First-principles data

Q: What does GGA-PBEsol give for Pd substituting for Mg in akimotoite (MgSiO3) (space group R-3) (1 in 8)?
A: The calculated widest gap in the density of states around E_F is 2.707 eV and the calculated occupied-unoccupied gap is 1.028 eV.
Experiment gives undoped MgSiO3 (enstatite, Pbca) a band gap of 8.8 eV (300 K, normal-incidence specular reflectance).